MnCo5Pd2 (space group P3m1) / MACE-MPA-0 (machine-learned potential) / volume: 12.5 Å³ per atom
ordered In$_{0.2}$Ga$_{0.4}$Al$_{0.4}$N (space group R3m) / GGA-PBEsol / electron band mass: 0.18 m_0